Computed values

Y2MnGa6 [No. 225] by r2SCAN meta-GGA → magnetic moment on the manganese atom 2.97 μB, magnetic moment on the gallium atom -0.04 μB